Calculated properties

With PBEsol, we obtain for monoclinic Ir2Bi2TeS (P2_1) an energy of mixing from IrBiTe and IrBiS in the P213 structure of 59.33 meV/atom.